Simulation summary

Compound, Symmetry, Method, Remark, ΔH_mix relative to Ge₄Si₉C (Cm) and Sn₄Si₉C (Cm) [meV per atom]
monoclinic SnGe₃Si₉C, No. 8, BEEF-vdW, doubtful: it includes the strain energy of another functional's geometry, 10.84
monoclinic Sn₃GeSi₉C, No. 8, HSE06, -, 7.717